First-principles data

We ran LAK on r²SCAN geometries on a Ga atom (bonded to 5 O; 3.81 Å from the defect) at an O vacancy holding one H (charge +1; as H on metal; the missing O was bonded to 1 In, 1 Ga and 2 Zn; nearest metals Ga at 1.9 Å, Zn at 2.1 Å, Zn at 2.5 Å, In at 2.6 Å and Ga at 3.5 Å) in a-InGaZnO$_4$ obtained at a quenching rate of 3 K ps⁻¹ (remark: such values missed their lab check; a learned potential made the glass) and found that its ⁷¹Ga quadrupolar coupling constant C_Q is -16.5 MHz. We ran DFT (r2SCAN) on a Ga atom (bonded to 4 O; to 5 O without the defect; 2.38 Å from the defect) at an O vacancy holding two H (charge +2; as one H on metal and a hydroxyl; the missing O was bonded to 1 In, 2 Ga and 1 Zn; nearest metals Zn at 1.8 Å, In at 2.0 Å, Ga at 2.4 Å, Ga at 2.8 Å and Ga at 3.2 Å) in amorphous In-Ga-Zn oxide (In:Ga:Zn = 1:2:1) (remark: such values missed their lab check; a learned potential made the glass; includes a lasting rearrangement of the glass) and found that its ⁷¹Ga quadrupolar coupling constant C_Q is 22.8 MHz and its electric field gradient asymmetry parameter is 0.55. When a Ga atom (with a share of the trapped electrons; neighbours O at 1.95, 2.03 and 2.03 Å; nearest metal Zn at 2.50 Å; 2.89 Å from the defect) at interstitial H (charge -1; as a hydroxyl; nearest metals Zn at 2.5 Å, In at 2.7 Å, In at 2.8 Å, Ga at 2.9 Å and Zn at 2.9 Å) in amorphous In-Ga-Zn-O (In:Ga:Zn = 2:2:1) is calculated with DFT (r2SCAN) (remark: such values missed their lab check; a learned potential made the glass; it may ionize in a larger cell; metals trap two of the electrons, and in HSE06 such forms are almost never as stable as charge +1; includes a lasting rearrangement of the glass), the ⁷¹Ga quadrupolar coupling constant C_Q is -22.3 MHz and the electric field gradient asymmetry parameter is 0.81. When a Ga atom (bonded to 5 O at 1.81 to 2.30 Å) (the higher in coupling of 2 such) in amorphous Ga2O3 (defect-free, quenched sample 1) is calculated with DFT (r2SCAN) (remark: such values missed their lab check; a learned potential made the glass), the ⁷¹Ga quadrupolar coupling constant C_Q is 17.4 MHz and the electric field gradient asymmetry parameter is 0.11. We ran r²SCAN with semicore states on a Ga atom (bonded to 4 O at 1.86 to 1.88 Å) in amorphous In-Ga-Zn-O (In:Ga:Zn = 1:3:6) (quenched structure 4, no defects) (remark: such values missed their lab check; a learned potential made the glass) and found that its ⁷¹Ga quadrupolar coupling constant C_Q is -9.0 MHz. When a Ga atom (bonded to 4 O at 1.81 to 1.88 Å) (the lower in coupling of 2 such) in amorphous ternary oxide containing indium and gallium in a mole ratio of 1 to 2 (quenched structure 1, no defects) is calculated with HSE06 on r²SCAN geometries (remark: such values missed their lab check; a learned potential made the glass), the ⁷¹Ga quadrupolar coupling constant C_Q is -13.3 MHz. We ran HSE06 on r²SCAN geometries on a Ga atom (bonded to 4 O; to 5 O without the defect; 2.13 Å from the defect) at an O vacancy (charge 0; the missing O was bonded to 3 Ga; nearest metals Ga at 1.5 Å, Ga at 1.8 Å, Ga at 2.1 Å, Ga at 3.2 Å and Ga at 3.5 Å) in amorphous ternary oxide containing indium and gallium in a mole ratio of 1 to 5 (remark: such values missed their lab check; a learned potential made the glass) and found that its ⁷¹Ga quadrupolar coupling constant C_Q is -21.2 MHz. We ran LAK on r²SCAN geometries on a Ga atom (bonded to 4 O; 3.56 Å from the defect) at an O vacancy holding one H (charge -1; as H on metal; the missing O was bonded to 1 In, 1 Ga and 1 Zn; nearest metals Zn at 1.5 Å, Ga at 1.6 Å, In at 2.4 Å, Ga at 3.1 Å and Zn at 3.3 Å) in amorphous In-Ga-Zn-O (In:Ga:Zn = 1:3:2) (remark: such values missed their lab check; a learned potential made the glass; the structure isn't a minimum in HSE06; metals trap two of the electrons, and in HSE06 such forms are almost never as stable as charge +1) and found that its ⁷¹Ga quadrupolar coupling constant C_Q is -8.2 MHz. When a Ga atom (bonded to 4 O at 1.81 to 1.90 Å) in amorphous In-Ga-Zn-O (In:Ga:Zn = 1:4:1) (quenched structure 1, no defects) is calculated with DFT (r2SCAN) (remark: such values missed their lab check; a learned potential made the glass), the ⁷¹Ga quadrupolar coupling constant C_Q is 15.5 MHz and the electric field gradient asymmetry parameter is 0.60.